Q: What does r²SCAN give for InAlP2 (space group P-4m2) in which Mg replaces 3.12% of the Al atoms (3.4×10²⁰ cm⁻³) (ordered alloy, periodic array of neutral dopants, at the undoped r2SCAN lattice, no spin-orbit coupling) (remark: not checked against measurements)?
A: The energy of the electron valley a fraction 0.21 from Γ toward Z, referenced to the CBM, undoped host is 0.133 eV, the change on doping in the energy of the conduction valley at 0.21 of the way from Γ to Z relative to the band edge is -0.001 eV, the Ec(R) − E_CBM in the undoped host is 0.264 eV and the change on doping in the energy of the conduction valley at R relative to the band edge is -0.009 eV.